{"compound": "H2O* + I* → HI* + OH* on Mo(321) (6.3 I/nm² precoverage)", "system": "A = 1.11 nm²", "method": "optB88-vdW//rev-vdW-DF2", "remark": "the same calculation in rev-vdW-DF2 missed its lab check on clean surfaces' barriers; an adsorbed state may be short-lived", "reverse activation energy relative to the separately adsorbed products [eV]": 0.82}